First-principles data

tetragonal Pt<sub>3</sub>RhNb<sub>4</sub> (P4/mmm, No. 123); r2SCAN; total DOS at the Fermi energy calculated with SOC 0.65 per eV per atom; cohesion energy calculated with SO coupling 6.40 eV per atom
monoclinic RhICl<sub>2</sub> (C2/m, No. 12); r²SCAN+rVV10; avg. Bader vol. (Rh) 14.2 Å3; avg. Bader vol. (I) 36.1 Å3; avg. Bader vol. (Cl) 25.5 Å3
NiPt3Zn4 (I4/mmm); r2SCAN; absorption cross section per particle volume (C<sub>abs</sub>/V) for a small sphere immersed in water, 400 to 700 nm 20 μm²/μm³; absorption cross section per particle volume (C<sub>abs</sub>/V) for a small sphere immersed in water, 700 to 1350 nm 5.4 μm²/μm³
orthorhombic Gd<sub>2</sub>B<sub>3</sub>C<sub>2</sub> (Cmmm, No. 65); r2SCAN; Gd 5d PDOS per atom integrated over occupied states 1.9; occupied Gd 5d band center relative to the Fermi level -3.28 eV; Gd 4f PDOS per atom integrated over occupied states 7.1; occupied Gd 4f band center relative to the Fermi level -4.68 eV; B 2p PDOS per atom integrated over occupied states 2.3; occupied B 2p band center relative to the Fermi level -4.73 eV
cubic AlAu<sub>2</sub>Hf<sub>3</sub> (Fd-3m, No. 227); r2SCAN; Bader partial charge averaged over Hf sites 1.06 e; Bader partial charge averaged over Au sites -2.32 e; Bader partial charge averaged over Al sites 1.48 e
rhombohedral SnIr<sub>3</sub>Sr<sub>2</sub> (R-3m, No. 166); r2SCAN; optical dielectric constant (real part, 633 nm) -13; imaginary relative permittivity (2nk) at 633 nm 18
rhombohedral AuPtMg<sub>6</sub> (R-3m, No. 166); r2SCAN; calculated band gap E<sub>g</sub> 0.00 eV
Pd2Be (I4/mmm); r2SCAN; ρλ along the worst axis 10.0 ×10⁻¹⁶ Ω m²
monoclinic HfPu<sub>2</sub>Cs<sub>3</sub>Te<sub>6</sub> (C2/m, No. 12); r²SCAN+rVV10; calculated band gap E<sub>g</sub> 0.00 eV
monoclinic ScY<sub>2</sub>K<sub>3</sub>S<sub>6</sub> (C2/m, No. 12); r²SCAN+rVV10; electron effective mass 0.66 m₀
orthorhombic CrSrKO<sub>4</sub> (Pnma, No. 62); r²SCAN+U; formation energy per atom -2.45 eV per atom
trigonal C<sub>8</sub>HF<sub>7</sub>N<sub>2</sub> (P3<sub>2</sub>, No. 145); HSE06; calculated smallest direct gap 4.23 eV; bandgap calculated with spin–orbit coupling (SOC) 4.23 eV
trigonal Cr<sub>2</sub>MgPbO<sub>8</sub> (P-3m1, No. 164); r²SCAN shifted to the HSE06 gap; refractive index perpendicular to the c axis at 589 nm 2.23; refractive index n<sub>c</sub> at 589 nm 2.16
AcAgMgTe3 (P21/m); r²SCAN+rVV10; avg. Bader vol. (Ag) 20.3 Å3; avg. Bader vol. (Mg) 6.9 Å3; avg. Bader vol. (Ac) 26.7 Å3; avg. Bader vol. (Te) 42.1 Å3
trigonal Sr<sub>6</sub>N<sub>3</sub>I<sub>2</sub>Cl (P-3m1, No. 164); r²SCAN+rVV10; N 2p PDOS per atom integrated over occupied states 4.9; barycentre of the filled part of the N 2p band referenced to the valence band edge E<sub>v</sub> -0.33 eV; I 5p PDOS per atom integrated over occupied states 5.7; barycentre of the filled part of the I 5p band referenced to the valence band edge E<sub>v</sub> -3.31 eV; Cl 3p PDOS per atom integrated over occupied states 5.7; barycentre of the filled part of the Cl 3p band referenced to the valence band edge E<sub>v</sub> -4.96 eV
monoclinic GaZn<sub>2</sub>Pt (C2/m, No. 12); r2SCAN; ρλ along the worst axis 22.5 ×10⁻¹⁶ Ω m²